Crystal & System & Method & Remark & Nuclear quadrupole coupling constant C_Q of ¹⁷O [MHz] \\
\hline
melt-quenched amorphous InGaZnO$_4$ (quench rate 270 K/ps) & O atom (bonded to 1 In, 1 Ga and 1 Zn; 2.79 Å from the defect) at interstitial H (charge -1; as H on metal; nearest metals Zn at 1.7 Å, In at 1.8 Å, Ga at 2.5 Å, Zn at 3.3 Å and Zn at 3.3 Å) & HSE06 on r2SCAN geometries & such values missed their lab check; a learned potential made the glass; usually not the lowest form at this charge & 3.76 \\